| Formula | Symmetry | Functional | Result |
|---|---|---|---|
| cubic Cs2Sn2O3 | No. 199 | r2SCAN with spin–orbit coupling | valence-band spin splitting Δv 0.00 meV; energy separation of the spin-split conduction bands 30 meV; conduction-band spin-splitting coefficient α 0.49 eV Å |
| C36H28N2NiO2 | P-1 | r2SCAN with spin–orbit coupling | valence-band spin splitting Δv 0.00 meV; valence-band spin-splitting strength αv 0.00 eV Å; energy separation of the spin-split conduction bands 0.00 meV; conduction-band spin-splitting coefficient α 0.00 eV Å |
| monoclinic K3ScS3 | No. 12 | r2SCAN with spin–orbit coupling | valence-band spin splitting Δv 0.00 meV; valence-band spin-splitting strength αv 0.00 eV Å; energy separation of the spin-split conduction bands 0.00 meV; conduction-band spin-splitting coefficient α 0.00 eV Å |
| tetragonal RbNiPS4 | No. 140 | r2SCAN with spin–orbit coupling | valence-band spin splitting Δv 0.00 meV; valence-band spin-splitting strength αv 0.00 eV Å; energy separation of the spin-split conduction bands 0.00 meV; conduction-band spin-splitting coefficient α 0.00 eV Å |
| orthorhombic CuScSnTe3 | No. 62 | r2SCAN with spin–orbit coupling | valence-band spin splitting Δv 0.00 meV; valence-band spin-splitting strength αv 0.00 eV Å; energy separation of the spin-split conduction bands 0.00 meV; conduction-band spin-splitting coefficient α 0.00 eV Å |
| rhombohedral TlScSe2 | No. 166 | r2SCAN with spin–orbit coupling | valence-band spin splitting Δv 0.00 meV; valence-band spin-splitting strength αv 0.00 eV Å; energy separation of the spin-split conduction bands 0.00 meV; conduction-band spin-splitting coefficient α 0.00 eV Å |
| rhombohedral Ta3AsP6O24 | No. 146 | r2SCAN with spin–orbit coupling | valence-band spin splitting Δv 0.00 meV; energy separation of the spin-split conduction bands 0.00 meV; conduction-band spin-splitting coefficient α 0.07 eV Å |
| tetragonal Li2Ti2Pt2GaAl | No. 115 | r2SCAN with spin–orbit coupling | valence-band spin splitting Δv 7 meV; valence-band spin-splitting strength αv 0.11 eV Å; energy separation of the spin-split conduction bands 0.00 meV |
| cubic TaRuSb | No. 216 | r2SCAN with spin–orbit coupling | valence-band spin splitting Δv 25 meV; valence-band spin-splitting strength αv 0.34 eV Å; energy separation of the spin-split conduction bands 0.00 meV; conduction-band spin-splitting coefficient α 0.06 eV Å |
| monoclinic La2N2S | No. 15 | r2SCAN with spin–orbit coupling | valence-band spin splitting Δv 0.00 meV; valence-band spin-splitting strength αv 0.00 eV Å; energy separation of the spin-split conduction bands 0.00 meV; conduction-band spin-splitting coefficient α 0.00 eV Å |
| Cs2ThSnTe4 | P2/m | r2SCAN with spin–orbit coupling | valence-band spin splitting Δv 0.00 meV; valence-band spin-splitting strength αv 0.00 eV Å; energy separation of the spin-split conduction bands 0.00 meV; conduction-band spin-splitting coefficient α 0.00 eV Å |
| monoclinic PaO(PO4) | No. 15 | r2SCAN with spin–orbit coupling | valence-band spin splitting Δv 0.00 meV; valence-band spin-splitting strength αv 0.00 eV Å; energy separation of the spin-split conduction bands 0.00 meV; conduction-band spin-splitting coefficient α 0.00 eV Å |